First-principles data

Task: estimate the LAK on r2SCAN geometries result for an O atom (bonded to 3 In; 3.60 Å from the defect) at an O vacancy holding two H (charge 0; as two H on metals; the missing O was bonded to 4 In; nearest metals In at 2.1 Å, In at 2.4 Å, In at 2.7 Å, In at 2.8 Å and In at 3.5 Å) in amorphous In<sub>2</sub>O<sub>3</sub> (remark: such values missed their lab check; a learned potential made the glass; includes a lasting rearrangement of the glass).
Answer: ¹⁷O NMR quadrupolar coupling parameter C_Q 5.41 MHz